Calculations on BaSr2Au in R3m with DFT (r2SCAN) yield an electronic density of states at the Fermi level N(EF) of 0.12 per eV per atom.
With DFT (r2SCAN), we obtain for Ba2Pd2Si in Fdd2 an electronic density of states at the Fermi level N(EF) of 0.10 per eV per atom.
Calculations on Au3GeBi in Imma with DFT (r2SCAN) yield an electronic density of states at the Fermi level N(EF) of 0.32 per eV per atom.
With r2SCAN+rVV10, we obtain for LaSn2Bi in P4/mmm an electronic density of states at the Fermi level N(EF) of 0.58 per eV per atom.
Calculations on Cs3Fe2Cl8 in C2/m with r2SCAN+U+rVV10 yield an electronic density of states at the Fermi level N(EF) of 0.76 per eV per atom.
With DFT (r2SCAN), we obtain for ZnIn2 in No. 225 an electronic density of states at the Fermi level N(EF) of 0.35 per eV per atom.
With DFT (r2SCAN), we obtain for Ca4Mg3Ir2 in C2/m an electronic density of states at the Fermi level N(EF) of 0.53 per eV per atom.
Calculations on NaAuGeTe3 in P21/m with r2SCAN+rVV10 yield an electronic density of states at the Fermi level N(EF) of 0.18 per eV per atom.
Calculations on Ti2IrS6 in No. 12 with r2SCAN+rVV10 yield an electronic density of states at the Fermi level N(EF) of 0.26 per eV per atom.
Calculations on Ca2RhAg in No. 225 with DFT (r2SCAN) yield an electronic density of states at the Fermi level N(EF) of 0.31 per eV per atom.
With DFT (r2SCAN), we obtain for Mn2CoInN in No. 123 an electronic density of states at the Fermi level N(EF) of 0.30 per eV per atom.
With r2SCAN+rVV10, we obtain for Tl2CeU2S6 in C2/m an electronic density of states at the Fermi level N(EF) of 0.29 per eV per atom.
With DFT (r2SCAN), we obtain for TaCrB4 in No. 191 an electronic density of states at the Fermi level N(EF) of 0.20 per eV per atom.
With DFT (r2SCAN), we obtain for TiVCr in I4mm an electronic density of states at the Fermi level N(EF) of 0.91 per eV per atom.
Calculations on K4NaU3O12 in No. 229 with DFT (r2SCAN) yield an electronic density of states at the Fermi level N(EF) of 0.52 per eV per atom.
Calculations on Sr2RhPtZn in No. 44 with DFT (r2SCAN) yield an electronic density of states at the Fermi level N(EF) of 0.35 per eV per atom.